HSE06-D3(BJ)//r²SCAN+rVV10 run on hydroxylated m-HfO2(-111) (2.3 terminal OH/nm², 2.3 bridging OH/nm²), reaction O-[C3H9Si]* + Ru(EtCp)2 → O-Ru(EtCp)* + [C3H9Si]EtCp (Ru(EtCp)2 = bis(ethylcyclopentadienyl)ruthenium) at a full inhibitor layer of (dimethylamino)trimethylsilane (bound by SiMe3(NMe2) + H* → SiC3H9* + C2H7N; 3.1 per nm²), 1.31 nm² cell (remark: not checked against measurements; crowded by its periodic images; from a constrained structure, not a true saddle) finished: activation barrier from the adsorbed state = 6.24 eV
r²SCAN+rVV10 run on clean TiN(100), reaction LaCp3 → C15H14La* + H* (by C-H scission, on the surface's metal atoms; LaCp3 = tris(cyclopentadienyl)lanthanum) at a full inhibitor layer of aniline (bound by aniline → C6H6N* + ½ H2; 4.5 per nm²), 1.78 nm² cell (remark: not checked against measurements; its electronic state is in doubt; other bonds change too) finished: activation barrier from the adsorbed state = 2.95 eV